First-principles data

Within GGA-PBE, a (101)-oriented surface of LaMn2Ge2 [No. 139] (7.6-Å-thick slab) is found to have a work function of 4.34 eV.

Within GGA-PBE, TaVTe5Se3 [No. 1] is found to have a magnetic moment of 0.06 Bohr magnetons per atom.

Within HSE06@PBE, a (010)-oriented surface of Ge5Si [No. 44] (H-terminated 6.0 Å slab) is found to have a computed E_g^dir of 2.113 eV.

A 2D sheet of PtS2 [No. 164] (3L) was studied in r²SCAN, where its hole effective mass (harmonic mean over directions) equals 0.898 m0.

Within LDA, ordered Ta0.5Nb0.5N [No. 187] is found to have an a-axis length of 2.913 Å, a c lattice constant of 5.695 Å, a ρ of 11.98 g/cm³, a mean nearest-neighbour distance of 2.200 Å and a shortest nearest-neighbor distance of 2.197 Å.

Within GGA-PBE, a (100)-oriented surface of Na2LiTe3 [No. 63] (14.1-Å-thick slab) is found to have a work function of 3.80 eV.

A 2D sheet of ZrSeTe [No. 160] (1 ML) was studied in PBE+D3(BJ) (remark: doubtful), where its electron affinity equals 5.14 eV.

A (001)-oriented surface of RbF [No. 225] (8.2-Å-thick slab) was studied in HSE06@PBE, where its computed E_g^dir equals 6.927 eV. Experimentally, bulk RbF (Fm-3m) has a band gap of 10.4 eV.

Within GGA-PBEsol, a (11-20)-oriented surface of CdMnTe2 [No. 156] (9.0-Å-thick slab) (remark: not the ground state) is found to have a magnetic moment of 1.25 Bohr magnetons per atom.

Within LDA, a (010)-oriented surface of ordered Ga0.25Al0.75As [No. 8] (6.0-Å-thick slab) is found to have an electron affinity of 4.73 eV.

Within GGA-PBEsol, a neutral Hg vacancy in HgSnCO [No. 160] (periodic cell with 64 atoms) (remark: doubtful: the moment doesn't fit the electron count, so bands are partly filled on this k-mesh) is found to have a M_tot per cell of 1.1 μ_B and a largest on-site spin moment of 0.819 μ_B.

Within GGA-PBE, a Se-on-Cl substitution in CaFCl [No. 59] (+1.2% equibiaxial strain parallel to (100), Se doping level 25%) is found to have a computed widest band gap in the vicinity of the Fermi level of 3.764 eV and a computed ε(lowest unoccupied) − ε(highest occupied) of 0.044 eV.